Calculations on benitoite-type KMgP$_3$O$_9$ with r²SCAN0 yield a total magnetic moment per atom of 0.00 μB/atom.
With r²SCAN+rVV10, we obtain for Hg2As3Cl in C2/c a total magnetic moment per atom of 0.00 μB/atom.
With r2SCAN, we obtain for LiAgMnTe2 in Fdd2 a total magnetic moment per atom of 0.00 μB/atom.
Calculations on tetragonal KNi$_2$Te$_2$ in I4/mmm, #139 with r²SCAN+rVV10 (remark: the magnetic order is undecided) yield a maximum local magnetic moment of 0.65 μB, a μ$_{0M}$ of 0.00 T, a magnitude of the spin polarisation P at the Fermi energy of 0.0 % and a lowest energy among non-FM spin configurations, referenced to FM of -1 meV per magnetic atom.
With r2SCAN, we obtain for triclinic CaFeN$_2$ in P$\bar{1}$, #2 a ρ$_{calc}$ of 3.89 g/cc and a cohesive energy (E$_{coh}$) of 4.66 eV per atom.
Calculations on triclinic RbIrF$_7$ in P$\bar{1}$, #2 with r2SCAN yield a maximum local magnetic moment of 1.05 μB, a μ$_{0M}$ of 0.25 T, a magnitude of the spin polarisation P at the Fermi energy of 100 % and a lowest energy among non-FM spin configurations, referenced to FM of 0.0 meV per magnetic atom.
Calculations on tetragonal CrOF in I4$_1$md, #109 with r²SCAN+rVV10 yield a maximum local magnetic moment of 2.32 μB, a μ$_{0M}$ of 0.00 T and a lowest energy among non-FM spin configurations, referenced to FM of -8 meV per magnetic atom.
With r2SCAN, we obtain for TlCrO2 in R-3m (remark: the magnetic order is undecided) a maximum local magnetic moment of 2.38 μB, a μ$_{0M}$ of 0.62 T, a magnitude of the spin polarisation P at the Fermi energy of 77 % and a lowest energy among non-FM spin configurations, referenced to FM of 3 meV per magnetic atom.